First-principles data

When zinc-blende-type ZnO alloyed with Cd at a cation fraction of 4.17% (relaxed lattice parameters and positions (zero stress), one Zn<sub>46</sub>Cd<sub>2</sub>O<sub>48</sub> SQS, no configurational averaging) is calculated with r2SCAN meta-GGA (remark: not checked against measurements), the energy above the wurtzite phase is 18.1 meV per formula unit.
We ran ωB97X-D3(BJ) on gaseous Se(CF3) (name: (trifluoromethyl)selenium) and found that its Hirshfeld charge of the selenium atom is 0.07 e, its trifluoromethyl group charge (Hirshfeld) is -0.07 e, its Hirshfeld atomic spin population of selenium is 0.94 and its trifluoromethyl ligand spin population (Hirshfeld analysis) is 0.06.
When the NH<sub>3</sub> + Si(OCH<sub>3</sub>)(OSiH<sub>3</sub>)<sub>3</sub> → Si(OH)(OSiH<sub>3</sub>)<sub>3</sub> + CH<sub>3</sub>NH<sub>2</sub> transition state (gas phase) (singlet path; second reactant: a molecular model of a methoxy group; surface modeled: silica) is calculated with ωB97X-D3(BJ), the forming C–N bond length is 2.09 Å and the MBO(C···N) for the bond being formed is 0.40.
We ran r2SCAN+rVV10 on yttrium-doped tetragonal HfO<sub>2</sub> (P42/nmc), 6.25% of cation sites, with O vacancies on 1.56% (compensating) plus 3.12% (uncompensated) of O sites (relaxed lattice parameters and positions (zero stress), one Hf<sub>30</sub>Y<sub>2</sub>O<sub>61</sub> SQS, no configurational averaging) (remark: the cell is held, and may deform if free) and found that its effective polar-mode frequency is 208 1/cm.
When the removal of one surface atom as SiO(g) on 4H-SiC(0001), with one H on each top Si atom, after adsorbing 24.4 O per nm² (0.98 nm^2 surface supercell) is calculated with RPBE//r2SCAN+rVV10 (remark: not checked against measurements; a rebuilt layer, which a real surface needn't reach; an upper bound; on the hexagonally stacked one of this polytype's two terraces), the removal energy at the easiest site found, with any ligands taken from the surface is 7.01 eV.
When the H-transfer step from adsorbed CH<sub>3</sub>C(CH<sub>3</sub>)N to the W(110) surface, CH<sub>3</sub>C(CH<sub>3</sub>)N* → CH<sub>3</sub>C(CH<sub>2</sub>)N* + H* is calculated with optB88-vdW//rev-vdW-DF2 (remark: the same calculation in rev-vdW-DF2 missed its lab check), the barrier height from the adsorbed reactant to the transition state is 0.65 eV.
When monoclinic (P21/c) ZrO2 with Ag on 6.25% of the cation sites and compensating vacancies on 4.69% of the O sites (stress-free, one quasi-random Zr30Ag2O61 cell) is calculated with r2SCAN meta-GGA (remark: not checked against measurements), the ε<sub>∞</sub> (mean) is 4.83.
We ran harmonic transition-state theory on r2SCAN+rVV10//rev-vdW-DF2 on *RhCl(CO)<sub>2</sub> + *B → *Rh(CO)<sub>2</sub> + *BCl on Rh(111) (remark: the same calculation in rev-vdW-DF2 missed its lab check on barriers; the slab's lower magnetic state isn't used) and found that its 200 °C forward rate constant per site at unit coverages, log10(k/s⁻¹) is 6.8, its 300 °C forward rate constant per site at unit coverages, log10(k/s⁻¹) is 7.8, its 400 °C forward rate constant per site at unit coverages, log10(k/s⁻¹) is 8.6 and its log10 of the backward rate constant in site⁻¹ s⁻¹ at 300 °C and unit coverages is 4.8.
We ran PBE0-D3(BJ)//ωB97X-D3(BJ) on the electron-impact fragmentation of Nb(SH)<sub>2</sub> gas into the positive ion Nb(SH)⁺ and the negative ion SH⁻ (remark: not checked against measurements) and found that its thermochemical threshold E<sub>th</sub>(0 K) is 8.51 eV.
We ran r2SCAN ΔSCF on HSE06 geometries on a Hf atom (bonded to 6 O at 2.04 to 2.22 Å; 2.2 Å from the defect's centre; 1.5 Å into the orthorhombic Hf0.5Zr0.5O2 from the interface) at an O vacancy (charge +2; 0.4 Å into the orthorhombic Hf0.5Zr0.5O2 from the interface) in a stack of orthorhombic Hf0.5Zr0.5O2(100) on amorphous SiO2 (remark: atoms' shifts narrowly missed their lab check; one small model of the interface; the alloy is an ordered stand-in; atoms move off their sites; the frozen core made Hf's shifts 21% too large in test molecules) and found that its core-level Hf 4f binding-energy shift (relative to the mean line inside the orthorhombic Hf0.5Zr0.5O2 without the defect) is 0.90 eV.
When In2O3 (Ia-3) with Sc on 6.25% of the In sites (1.9×10²¹ cm⁻³) (periodic array of neutral dopants, site beside 6 O, at the undoped r2SCAN lattice, site symmetry 2, no spin-orbit coupling) is calculated with r2SCAN meta-GGA (remark: not checked against measurements; another form is close in energy, and other methods may prefer it), the number of delocalized host-band carriers per dopant atom is 0.00.
We ran r2SCAN+rVV10 on wurtzite AlN with In on 16.7% of the cation sites ((0001) film at +3% biaxial strain, one quasi-random Al40In8N48 cell) (remark: not checked against measurements) and found that its unit-cell parameter a is 3.267 Å and its unit-cell edge c is 5.005 Å.
We ran transition-state theory on r2SCAN+rVV10 on aniline adsorbed on amorphous SiO2 with 4.1 OH per nm² (1.45 nm² cell) (remark: not checked against measurements; one patch of a glass that a learned potential made; the slab has a lower form) and found that its Arrhenius parameter E<sub>a</sub> of molecular desorption at 250 °C is 1.03 eV, its log10 of the attempt frequency for molecular desorption in s⁻¹ at 250 °C is 17.4, its 150 °C rate constant for desorption as the intact molecule, as log10(k/s⁻¹) is 5.1, its 250 °C rate constant for desorption as the intact molecule, as log10(k/s⁻¹) is 7.5, its 350 °C rate constant for desorption as the intact molecule, as log10(k/s⁻¹) is 9.0 and its 450 °C rate constant for desorption as the intact molecule, as log10(k/s⁻¹) is 10.2.
We ran HSE06 (relaxed in HSE06) on V_O in a-In-Ga-Zn-O (In:Ga:Zn = 1:4:1) (174-atom supercell, sample 4) (remark: a learned potential made the glass; not checked against measurements; the RPA puts such levels lower in energy) and found that its +2/0 transition level depth below the conduction band edge, from the global-minimum site of each charge state is 0.28 eV.
When an adlayer of NbCp on Si-terminated NbSi2(10-12) (cell cross-section 1.53 nm^2) is calculated with rev-vdW-DF2 (remark: the surface itself rearranges; may be far too high, as forms that rebuild the surface were set aside), the electron work function at a surface coverage of 3.3 nm⁻² is 3.87 eV, the average net Bader charge on each adsorbate at 3.3 nm^-2 is 0.50 e, the electron work function at a surface coverage of 3.9 nm⁻² is 3.72 eV and the average net Bader charge on each adsorbate at 3.9 nm^-2 is 0.45 e.
We ran r2SCAN meta-GGA on an O atom (bonded to 1 In, 2 Ga and 1 Zn; 2.71 Å from the defect) at an O vacancy holding one H (charge +1; as H on metal; the missing O was bonded to 2 In, 1 Ga and 1 Zn; nearest metals In at 2.0 Å, Zn at 2.2 Å, In at 2.8 Å, Ga at 3.3 Å and Ga at 3.5 Å) in amorphous InGaZnO<sub>4</sub> generated with a cooling rate of 270 K/ps (remark: such values missed their lab check; a learned potential made the glass; includes a lasting rearrangement of the glass) and found that its ¹⁷O QCC (C_Q) is 1.36 MHz and its quadrupole asymmetry parameter η is 0.05.
When an O atom (bonded to 1 Ga and 3 Zn; 2.92 Å from the defect) at an O vacancy holding one H (charge -1; as H on metal; the missing O was bonded to 1 Ga and 3 Zn; nearest metals Ga at 1.5 Å, Zn at 1.7 Å, Zn at 1.8 Å, Zn at 2.0 Å and Ga at 3.3 Å) in amorphous oxide of Ga and Zn in the atomic ratio 1:1 is calculated with r2SCAN meta-GGA (remark: such values missed their lab check; a learned potential made the glass; metals trap two of the electrons, and in HSE06 such forms are almost never as stable as charge +1), the ¹⁷O QCC (C_Q) is 2.20 MHz and the quadrupole asymmetry parameter η is 0.34.
When wurtzite-structure AlN with 27.1% of its cation sites occupied by Sc (zero pressure, one Al<sub>35</sub>Sc<sub>13</sub>N<sub>48</sub> SQS, single-domain state) is calculated with r2SCAN meta-GGA, the piezoelectric tensor component e<sub>33</sub> is 2.16 C m⁻², the piezoelectric tensor component e<sub>31</sub> is -0.69 C m⁻², the piezoelectric tensor component e<sub>15</sub> is -0.25 C m⁻² and the substrate-clamped piezoelectric coefficient (e<sub>31</sub>,f) is -1.83 C m⁻².
When AlN with dual cation substitution by B (12.5%) and Y (12.5%) in the layered-hexagonal (h-BN-type) phase, layers held planar (relaxed lattice parameters and positions (zero stress), one Al<sub>36</sub>B<sub>6</sub>Y<sub>6</sub>N<sub>48</sub> SQS, no configurational averaging) is calculated with r2SCAN+rVV10, the average effective coordination number of Al is 4.3, the mean interatomic distance from Al to its bonded neighbors is 1.940 Å, the average effective coordination number of Y is 4.6, the mean interatomic distance from Y to its bonded neighbors is 2.222 Å, the average effective coordination number of B is 2.7 and the mean interatomic distance from B to its bonded neighbors is 1.487 Å.
When the gas-phase reaction MgCl(OEt) → MgCl + OEt is calculated with CCSD(T)//PBE0-D3(BJ) (remark: not checked against measurements), the bond dissociation energy at 298 K (as an enthalpy) is 400.9 kJ/mol.
When the elementary step COOH* → CO<sub>2</sub>* + H* over the silicon-terminated (021) facet of C49-phase TiSi<sub>2</sub> (axis convention a < c < b) is calculated with r2SCAN+rVV10//rev-vdW-DF2 (remark: the same calculation in rev-vdW-DF2 missed its lab check), the barrier height from the adsorbed reactant to the transition state is 0.83 eV.
When a C atom (in C3H9Si; bonded to 3 H and Si) of the adsorbed product of the step SiHMe3 → SiMe3* + H* on pristine molybdenum (110) substrate (θ = 0.89 nm⁻²) is calculated with r2SCAN ΔSCF on r2SCAN+rVV10 geometries (remark: its lab check passed, but had no case like this; the product may have lower forms), the C 1s core-level binding energy relative to E<sub>F</sub> (calibrated against one experimental peak) is 283.82 eV.
We ran optB88-vdW//rev-vdW-DF2 on Ru(CH<sub>3</sub>C(CH)C(CH<sub>2</sub>)CH<sub>3</sub>)(CO)<sub>3</sub>/Ru(10-11) (remark: the same calculation in rev-vdW-DF2 missed its lab check; some starts fell apart, so it may be short-lived) and found that its formation energy relative to Ru(s), CH<sub>4</sub>(g), H<sub>2</sub>O(g) and H<sub>2</sub>(g) is 6.83 eV.
We ran rev-vdW-DF2 on an ordered monolayer of the alkene C12H7F17 (Si-H* + R-CH=CH2 → Si-CH2CH2R*, R = 1H,1H,2H,2H-perfluorodecyl) on H-terminated Si(100)-(2×1) (one H per dimer atom) (remark: not checked against measurements; a small difference, which magnifies errors) and found that its differential reaction energy per molecule from 2.26 to 3.38 molecules/nm² (negative = favorable) is -2.2 eV.